Computed values

r²SCAN+rVV10 predicts that FrZnI<sub>3</sub> (space group Cmc2<sub>1</sub>, no. 36) has an electric field gradient (EFG) V<sub>zz</sub> at francium nuclei of 6.64 ×10²¹ V/m², an asymmetry parameter of the electric field gradient at Fr of 0.43, an electric field gradient (EFG) V<sub>zz</sub> at zinc nuclei of -2.81 ×10²¹ V/m², an asymmetry parameter of the electric field gradient at Zn of 0.34, an absolute value of eQV_zz/h at the zinc nucleus of 8.28 MHz and a highest zero-field quadrupole resonance frequency of the Zn nuclei of 2.43 MHz. DFT-r2SCAN predicts that CsHF3 (space group P21/c) has an electric field gradient (EFG) V<sub>zz</sub> at cesium nuclei of -2.30 ×10²¹ V/m², an asymmetry parameter of the electric field gradient at Cs of 0.47, an absolute value of eQV_zz/h at the cesium nucleus of 0.191 MHz, a highest zero-field quadrupole resonance frequency of the Cs nuclei of 0.040 MHz, an electric field gradient (EFG) V<sub>zz</sub> at hydrogen nuclei of 1.08 ×10²¹ V/m² and an asymmetry parameter of the electric field gradient at H of 0.07.